Formula	Space group	System	Theory	Remark	Electron affinity [eV]	measured
Sc2S2Te	Immm	(010)-oriented surface, 7.6 Å thick film	DFT-r2SCAN	-	4.1	-
AgSnInSe3	Cmcm	(110) surface, 11.3 Å film	DFT-PBEsol	-	4.9	-
Ce2N2Se	P-3m1	(11-20)-oriented surface, 7.8 Å thick film	DFT-r2SCAN	-	3.2	-
half-Heusler ZrIrAs	-	(110)-oriented surface, 17.2 Å thick film	DFT-HSE06	-	3.6	-
Al2SiS	I-42d	(110) surface, 3.9 Å film	SCAN+rVV10	-	3.7	-
ordered Cd0.2Zn0.8S	Imm2	(100)-oriented surface, 7.7 Å thick film	DFT-r2SCAN	-	3.6	-
NaP	-	(001) film, about 10 Å thick, with Cs for the outermost Na	DFT (LDA)	-	1.0	-
wurtzite cadmium selenide	P63mc	(10-10)-oriented surface, 7.5 Å thick film	DFT-r2SCAN	-	4.2	CdSe (P63mc): electron affinity = 4.95 eV (approximate value)
InSnI3	C2/m	(110)-oriented surface, 8.6 Å thick film	DFT-r2SCAN	-	3.4	-
gallium vanadate	C2/m	(001)-oriented surface, 12.4 Å thick film	DFT-HSE06	-	4.2	-
RbAgH2Br4	I222	(010)-oriented surface, 8.1 Å thick film	DFT (LDA)	-	2.9	-
ordered Ga0.5Al0.5As	Imm2	(100)-oriented surface, 9.3 Å thick film	DFT-r2SCAN	-	4.8	-
Zn3S2Te	P63mc	(10-10)-oriented surface, 6.8 Å thick film	optPBE-vdW	-	4.2	-
MgSn2Sb2	Cmc21	(110)-oriented surface, 9.1 Å thick film	HSE03	doubtful: this k-mesh is coarse for a metal	4.0	-
InSbSe3	Cmc21	2D form, number of layers: 1	SCAN	-	4.7	-
potassium manganese fluoride	-	(100) surface slab, t ≈ 9 Å, outermost F atoms replaced with Br	DFT (LDA)	-	4.1	-
RhSnTe	P21/c	(110)-oriented surface, 8.8 Å thick film	r2SCAN+rVV10	-	4.8	-
Y2CF2	P-3m1	(11-20) surface, 10.9 Å film	r2SCAN+D3(BJ)	-	1.7	-
RbZnP	P-6m2	(11-20)-oriented surface, 6.1 Å thick film	r2SCAN+D3(BJ)	-	2.3	-
Cd2ZnSe3	Cmc21	(110) surface, 4.1 Å film	PBEsol+D3	-	3.5	-
InAl3P3As	Cm	(010) surface, 6.0 Å film	DFT-PBEsol	-	5.1	-
MgZn2Te3	Cmc21	(010)-oriented surface, 11.4 Å thick film	DFT-PBEsol	-	3.5	-
Zn2In2O5	R3m	(11-20) surface, 3.4 Å film	DFT-PBEsol	-	4.8	-
MgHgZn2S4	R3m	(11-20)-oriented surface, 3.9 Å thick film	DFT-HSE06	-	3.2	-